Simulation summary

r2SCAN gives MnCr₄Ir₄ [Imm2] (remark: not the ground state; doubtful) a V/N of 13.7 Å³/atom.
r2SCAN gives Ru₄Ag₂CuNi₅ [Cm] (Cm order with 22% unlike pairs) a V/N of 13.2 Å³/atom.
r2SCAN+rVV10 gives InSnO₃ [P3̄1m] (-0.8% biaxial strain in the (0001) plane) a V/N of 16.9 Å³/atom.
PBEsol predicts that CuAlSTe [I2₁2₁2₁] has a V/N of 22.2 Å³/atom.
LDA predicts that Sr₂SeTe [P4/nmm] has a V/N of 36.9 Å³/atom.
SG4 gives Ti₄NbGa₃ [I4/mmm] a V/N of 15.6 Å³/atom.
r2SCAN+SOC gives BaRh3Sn2 [P6/mmm] (-2% biaxial strain in the (11-20) plane) a V/N of 20.7 Å³/atom.
PET-OMAD-S (machine-learned potential) predicts that ScBiS₃ [R3c] (+2% biaxial strain in the (0001) plane) has a V/N of 23.8 Å³/atom.
r2SCAN gives Ag₂SiTe₃ [Imm2] (-0.75% uniaxial strain along [100]) a V/N of 30.4 Å³/atom.
HSE06 predicts that Cu₂SiTe₃ [Cc] has a V/N of 26.2 Å³/atom.
PET-MAD-S 1.6+D3(BJ) (machine-learned potential) gives CH₄N₂O [P2₁2₁2] (at 0.5 GPa) a V/N of 7.8 Å³/atom.
r2SCAN gives MnCo₂Ga₃ [P4/mmm] a V/N of 12.3 Å³/atom.